Simulation summary

* non-crystalline In–Ga–Zn oxide with [In]:[Ga]:[Zn] = 4:2:3, In atom (with a share of the trapped electrons; neighbours O at 2.11, 2.11 and 2.23 Å; nearest metal In at 2.80 Å; 2.76 Å from the defect) at interstitial H (charge -1; as a hydroxyl; nearest metals In at 2.6 Å, In at 2.7 Å, In at 2.8 Å, In at 2.8 Å and Zn at 3.1 Å): DFT (r2SCAN) (remark: not checked against measurements; a learned potential made the glass; it may ionize in a larger cell; metals trap two of the electrons, and in HSE06 such forms are almost never as stable as charge +1; includes a lasting rearrangement of the glass; without the cell's charged background, about 0.2 eV higher per unit of positive charge; with the core hole its sign may differ) initial-state In 1s binding-energy shift (relative to its element's mean in the defect-free film) 0.33 eV, initial-state In 1s binding-energy shift (relative to the same atom without the defect) -0.07 eV
* non-crystalline In–Ga–Zn oxide with [In]:[Ga]:[Zn] = 10:1:1, In atom (with a share of the trapped electrons; neighbours O at 2.15, 2.17, 2.24 and 2.28 Å; nearest metal In at 3.05 Å; 2.03 Å from the defect) at an O vacancy (charge 0; the missing O was bonded to 4 In; nearest metals In at 2.0 Å, In at 2.0 Å, In at 2.5 Å, In at 3.0 Å and Zn at 3.4 Å): DFT (r2SCAN) (remark: not checked against measurements; a learned potential made the glass; it may ionize in a larger cell; with the core hole its sign may differ) initial-state In 1s binding-energy shift (relative to its element's mean in the defect-free film) 0.32 eV, initial-state In 1s binding-energy shift (relative to the same atom without the defect) 0.13 eV
* amorphous In2O3, In atom (bonded to 6 O; 3.83 Å from the defect) at an O vacancy (charge +2; the missing O was bonded to 3 In; nearest metals In at 2.5 Å, In at 2.9 Å, In at 3.2 Å, In at 3.6 Å and In at 3.8 Å): DFT (r2SCAN) (remark: not checked against measurements; a learned potential made the glass; includes a lasting rearrangement of the glass; without the cell's charged background, about 0.2 eV higher per unit of positive charge; with the core hole its sign may differ) initial-state In 1s binding-energy shift (relative to its element's mean in the defect-free film) -0.29 eV, initial-state In 1s binding-energy shift (relative to the same atom without the defect) 0.01 eV
* amorphous In-Ga oxide (In:Ga = 3:1), In atom (bonded to 5 O; 3.73 Å from the defect) at an O vacancy holding one H (charge +1; as H on metal; the missing O was bonded to 3 In and 1 Ga; nearest metals In at 2.0 Å, In at 2.2 Å, In at 2.3 Å, Ga at 2.9 Å and In at 3.7 Å): DFT (r2SCAN) (remark: not checked against measurements; a learned potential made the glass; without the cell's charged background, about 0.2 eV higher per unit of positive charge; with the core hole its sign may differ) initial-state In 1s binding-energy shift (relative to its element's mean in the defect-free film) 0.04 eV, initial-state In 1s binding-energy shift (relative to the same atom without the defect) 0.11 eV
* amorphous In-Ga-Zn oxide (In:Ga:Zn = 4:1:1), In atom (neighbours O at 2.06, 2.10, 2.10, 2.11 and 2.45 Å; nearest metal Ga at 3.01 Å; 2.39 Å from the defect) at an O vacancy (charge +2; the missing O was bonded to 3 In and 1 Ga; nearest metals In at 2.2 Å, In at 2.3 Å, In at 2.4 Å, Ga at 2.4 Å and In at 3.1 Å): DFT (r2SCAN) (remark: not checked against measurements; a learned potential made the glass; without the cell's charged background, about 0.2 eV higher per unit of positive charge; with the core hole its sign may differ) initial-state In 1s binding-energy shift (relative to its element's mean in the defect-free film) 0.65 eV, initial-state In 1s binding-energy shift (relative to the same atom without the defect) 0.82 eV
* amorphous InZnO_x (In/Zn = 5/1), In atom (bonded to 5 O; to 6 O without the defect; 2.33 Å from the defect) at an O vacancy (charge 0; the missing O was bonded to 4 In; nearest metals In at 2.0 Å, In at 2.1 Å, In at 2.3 Å, In at 2.4 Å and In at 3.5 Å): DFT (r2SCAN) (remark: not checked against measurements; a learned potential made the glass; it may ionize in a larger cell; with the core hole its sign may differ) initial-state In 1s binding-energy shift (relative to its element's mean in the defect-free film) 0.15 eV, initial-state In 1s binding-energy shift (relative to the same atom without the defect) 0.17 eV
* non-crystalline In–Ga–Zn oxide with [In]:[Ga]:[Zn] = 2:1:2, In atom (bonded to 5 O; 3.33 Å from the defect) at an O vacancy holding one H (charge +1; as H on metal; the missing O was bonded to 2 Ga and 1 Zn; nearest metals Ga at 1.8 Å, Zn at 2.1 Å, Ga at 2.3 Å, Zn at 2.9 Å and In at 3.2 Å): DFT (r2SCAN) (remark: not checked against measurements; a learned potential made the glass; without the cell's charged background, about 0.2 eV higher per unit of positive charge; with the core hole its sign may differ) initial-state In 1s binding-energy shift (relative to its element's mean in the defect-free film) 0.37 eV, initial-state In 1s binding-energy shift (relative to the same atom without the defect) -0.06 eV
* non-crystalline In–Ga–Zn oxide with [In]:[Ga]:[Zn] = 5:1:3, In atom (bonded to 6 O; 3.36 Å from the defect) at interstitial H (charge -1; as H on metal; nearest metals In at 1.8 Å, In at 2.1 Å, Zn at 2.3 Å, In at 3.2 Å and In at 3.3 Å): DFT (r2SCAN) (remark: not checked against measurements; a learned potential made the glass; usually not the lowest form at this charge; includes a lasting rearrangement of the glass; without the cell's charged background, about 0.2 eV higher per unit of positive charge; with the core hole its sign may differ) initial-state In 1s binding-energy shift (relative to its element's mean in the defect-free film) -0.20 eV, initial-state In 1s binding-energy shift (relative to the same atom without the defect) -0.06 eV